Computed values

monoclinic Ag1 In3 Na2 S6 [C2/m, monoclinic] | PBEsol (remark: doubtful) | static relative permittivity: 20.2
rhombohedral Al2 In1 O6 Sc1 [R3, rhombohedral] | PBEsol | static relative permittivity: 14.2
Si2GeN4 [P21/m] | PBE | static relative permittivity: 8.8
cubic Al4 As1 P3 [P-43m, cubic] | PBEsol (remark: doubtful) | static relative permittivity: 10.8